DFT results

zinc-blende GeSi, Pd on the Si site, ordered model, neutral
functional: r2SCAN
remark: rough, as its electronic state depends on the k-points; rough, as an atom is too loosely held to be harmonic
on-site force constant of Pd along the softest direction: 8.5 eV/Å²
intermediate principal value of the onsite force-constant tensor Φ_ii of the palladium atom: 9.2 eV/Å²
on-site spring constant k_max of palladium in the direction of greatest stiffness: 14.4 eV/Å²